Calculated properties

Task: estimate the rVV10 result for a neutral selenium monovacancy (V_Se) (site 3 of 4) in Mg2PbSnSe4 [Pmm2] (32-atom cell, from the pure elements) (remark: doubtful: it includes the strain energy of another functional's geometry).
Answer: formation energy 2.20 eV

Q: What does r²SCAN give for a neutral calcium monovacancy (V_Ca) in Ca2RhPd [Fm-3m] (32-atom cell, from the pure elements) (remark: doubtful)?
A: The formation energy is 3.27 eV.

Q: What does GGA-PBEsol give for a sheet of Bi2Sb2STe5?
A: The electron affinity (EA) is 4.46 eV.

Task: estimate the PBEsol+D3(BJ) result for the (100) surface of Ca2GeP2 [Cmc21] (5.7 Å film).
Answer: work function 3.39 eV

Task: estimate the r²SCAN result for substitutional manganese on the tantalum site (Mn_Ta) in M'-yttrium tantalate [P2/c] (1 in 4).
Answer: net spin magnetization integrated over the cell 2 μB and max. atomic spin moment m_s 1.789 μB

Q: What does r²SCAN give for a (100) slab of LaCuIrGe2 [I-4m2] (4.2 Å film)?
A: The work function is 3.81 eV.

Task: estimate the r²SCAN result for InGa5AlSb7 [Cm].
Answer: unit-cell parameter a 7.588 angstrom, b-axis lattice constant 4.379 angstrom and lattice parameter c 25.21 angstrom

Task: estimate the GGA-PBEsol result for the (010) surface of InAl3P2As2 [Cm] (4.0 Å film).
Answer: electron affinity (EA) 3.80 eV

Task: estimate the r2SCAN+SOC result for the (001) surface of K2Pd3Te4 [Fmmm] (20.2 Å film).
Answer: electron affinity (EA) 3.09 eV

Task: estimate the r²SCAN result for Sn3SiO8 [P2/m].
Answer: volume 11.0 A^3/atom

Task: estimate the LDA result for a (10-10) slab of rhombohedral sodium azide (6.3 Å film).
Answer: IP 5.50 eV

Q: What does r²SCAN give for a neutral barium interstitial (Ba_i) in BaHAt [P4/nmm] (24-atom cell)?
A: The displacement d_max of the most displaced host atom is 0.476 angstrom.

Task: estimate the HSE result for substitutional lutetium on the yttrium site (Lu_Y) (14-fold site) in Mg3Y4Ir [P4/mmm] (1 in 16).
Answer: energy of substitution 0.09 eV

Task: estimate the r²SCAN result for substitutional bismuth on the titanium site (Bi_Ti) in γ′-TiCo3 (1 in 8) (remark: doubtful).
Answer: average DOS within approximately ±0.4 eV of the Fermi level 0.831 states/eV per atom, DOS spin polarization near E_F -72.80 %, net spin magnetization integrated over the cell 24.38 μB and max. atomic spin moment m_s 1.383 μB

Task: estimate the GGA-PBEsol result for substitutional tin on the indium site (Sn_In) (site 3 of 4) in In4AlP4As [Imm2] (1 in 12).
Answer: energy of substitution 1.12 eV

Task: estimate the HISS+SOC result for YAuSi [P6_3mc].
Answer: average DOS within approximately ±0.2 eV of the Fermi level 0.315 states/eV per atom